First-principles data

- β-Si3N4(0001) (NH2: 6.0 nm⁻², NH: 6.0 nm⁻²), band of the symmetric N-H stretch of NH2 bonded to Si (one mode per cell) at the reacting site before the step N-MoF5* + NH3 → N-MoF4(NH2)* + HF (earlier: MoF6 binds at N-H and loses F as HF; one surface proton had also moved), simulation cell of 1.5 nm²: r²SCAN+rVV10 mean bond distance of the stretching bonds 1.012 Å, Cartesian IFC between the bonded atoms in the bond direction 41.8 eV/Å²